Calculated properties

Compound & Symmetry & Case & Theory & Remark & low-frequency dielectric constant & experiment \\
\hline
w-BN & - & - & DFT-PBE & - & 6.9 & BN (phase not stated): static permittivity 4.1 (ceramic, at 1 MHz) \\
RbBr & Pm-3m & -2% biaxial strain in the (001) plane & DFT (LDA) & - & 6.4 & unstrained RbBr (Fm-3m): static permittivity 4.884 (300 K) \\
Cs2AgSbBr6 double perovskite & Fm-3m & - & DFT-PBEsol & - & 14.8 & - \\
Mg2PI & R3m & on the lattice of Mg2AsI & PBE+D3(BJ) & doubtful & 9.5 & - \\
NaCl-type NaBr & - & -2.4% equibiaxial strain in (001) & AM05 & - & 6.8 & unstrained NaBr (Fm-3m): static permittivity 6 \\
InGaAlP3 & Imm2 & -1% equibiaxial strain in (001) & DFT-PBE & - & 12.6 & - \\
Li2SnF6 & P-31m & +1% [11-20] uniaxial strain & DFT-PBE & - & 8.1 & - \\
CaCdBr4 & P2/m & +3% [001] uniaxial strain, lateral dimensions fixed & PBE+D3(BJ) & - & 7.2 & - \\
ZnSnO3 & R3c & +2% equibiaxial strain in (0001) & DFT-PBE & doubtful & 20.4 & - \\
CsKO & F-43m & +1.6% equibiaxial strain in (111) & DFT (LDA) & - & 11.3 & - \\
HfZrO4 & P-4m2 & +3.6% [001] uniaxial strain & DFT-PBEsol & - & 85.4 & Hf0.5Zr0.5O2 (alloy, mixed orthorhombic/tetragonal): static permittivity 36 (298 K, 10 nm ALD film, oxygen-rich (10 s ozone dose), 1 kHz, zero bias, small-signal capacitance) \\
zinc-blende BP & - & -1% [111] uniaxial strain & DFT-PBEsol & - & 9.4 & unstrained BP (zincblende, F-43m): static permittivity 11 (300 K) \\
Mg4TiSnO8 & F-43m & - & DFT-PBEsol & - & 10.0 & - \\
hexagonal delafossite YCuO2 & - & - & DFT-PBEsol & - & 11.1 & - \\
beta-Si3N4 & - & +0.8% equibiaxial strain in (0001) & DFT-PBEsol & - & 8.2 & unstrained Si3N4 (β, P63/m): static permittivity 7.9 (ceramic, 298 K) \\
Rb2PtC2 & P-3m1 & - & DFT-PBE & doubtful & 13.9 & - \\
MgZnO2 & R-3m & +2% biaxial strain in the (0001) plane, other dimensions held & DFT-PBE & - & 23.0 & - \\
Li2ClBr & R-3m & under +2.25% shear between [1-100] and [0001] & DFT-PBE & - & 17.6 & - \\
K5Cl4I & R-3m & at 4 GPa & DFT-PBEsol & - & 4.3 & - \\
WMoS3Se & P3m1 & -4.5% biaxial strain in the (0001) plane & PBE+D3(BJ) & - & 13.1 & - \\
K2TaNbO6 & Fm-3m & under 7.5 GPa & DFT (LDA) & doubtful & 254.0 & KTa0.50Nb0.50O3 (alloy): static permittivity 290 (at 12.5 GHz, 350 nm film on R-plane sapphire, resonant cavity) \\
Sc2InGaO6 & R3 & +3% [1-100] uniaxial strain & DFT-r2SCAN & - & 17.2 & - \\
NaSi2N3 & Cmc2_1 & - & DFT-PBEsol & - & 8.5 & - \\
rutile (TiO2) & - & under 6 GPa & DFT-PBE & - & 406.6 & TiO2 (rutile, P42/mnm) at ambient pressure: static permittivity 114 (pigment) \\
GaAlN2 & P3m1 & - & DFT-PBE & - & 9.7 & - \\
Cs2ClBr & R-3m & - & DFT-r2SCAN & - & 5.3 & - \\
GeSnO4 & Cmmm & - & DFT-PBEsol & doubtful & 13.6 & - \\
SnSiO4 & Cmmm & -2% equibiaxial strain in (001) & DFT-r2SCAN & - & 12.9 & - \\
InScN2 & P-4m2 & -1% equibiaxial strain in (001) & DFT-PBEsol & - & 12.2 & - \\
InPS4 & I-4 & +0.75% biaxial strain in the (100) plane & DFT-r2SCAN & - & 8.4 & - \\
NaBiTi2O6 & R3 & +1.6% [0001] uniaxial strain & DFT-PBEsol & - & 68.4 & unstrained Bi0.5Na0.5TiO3 (alloy, perovskite, rhombohedral, R3c): static permittivity 705 (ceramic, 298 K, at 100 kHz, 95% dense, LCR meter) \\
defect chalcopyrite CdGa2S4 & I-4 & - & DFT-PBE & - & 9.5 & static permittivity 9.6 (along c, 300 K) \\